{"compound": "μ-Ta7Ni6", "method": "r2SCAN", "lattice constant a [Å]": 4.897, "lattice constant c [Å]": 26.76, "density [g/cm³]": 14.51, "mean distance to the nearest neighbour [Å]": 2.555}
{"compound": "CaInAlSe4", "space_group": "I-4", "method": "SevenNet-0 (machine-learned potential)", "remark": "doubtful: it relaxed to a cell whose proportions differ from the given one's by over 8%", "shear modulus (Hill average) [GPa]": 6.79, "Young's modulus (Hill average) [GPa]": 18.38, "elastic constant C11 [GPa]": 37.43, "elastic constant C12 [GPa]": 14.77, "elastic constant C13 [GPa]": 19.25, "elastic constant C33 [GPa]": 19.66}
{"compound": "Mg2GdLi", "space_group": "I4/mmm", "system": "on the lattice of Mg2GdAg", "method": "HSEsol", "calculated band gap [eV]": 0.00}
{"compound": "Lu2SSe2", "space_group": "C2", "method": "PBEsol", "remark": "doubtful: it relaxed to a cell whose proportions differ from the given one's by over 8%", "hole mass (harmonic mean over directions) [m_e]": 0.332, "energy relative to the Immm order [meV/atom]": -1.837}
{"compound": "LiO2Br", "space_group": "P42/ncm", "system": "-1.2% biaxial strain in the (001) plane", "method": "HSE06+D3", "calculated band gap [eV]": 3.11}
{"compound": "MgZnMo2O8", "space_group": "P2", "system": "+0.75% shear strain between [010] and [001]", "method": "r2SCAN", "energy relative to the unstrained cell [meV/atom]": 0.096, "shear stress [GPa]": 0.372}
{"compound": "Ta2SnSe4", "space_group": "Imm2", "system": "+1.2% biaxial strain in the (100) plane", "method": "r2SCAN", "volume [Å³/atom]": 24.5}
{"compound": "Nb2CoNiSi4", "space_group": "Pm", "method": "HSE06", "formation energy [eV/atom]": -0.46}